Calculated properties

According to PBEsol on HSE06 geometries, Sn on Hf's site in monoclinic HfO2 [P21/c] (charge -1, spin 1/2, about C1 symmetry, nucleus: Hf with 7 O at 2.06 to 2.23 Å, 4.0 Å from the atom with the most spin, mean of 2 alike) (remark: this charge is never the stable one; the isotropic part lacks core polarization) has an isotropic hyperfine coupling constant of ¹⁷⁷Hf of 7.02 MHz and a ¹⁷⁷Hf anisotropic hyperfine parameter b (A∥ = a + 2b) of 0.81 MHz.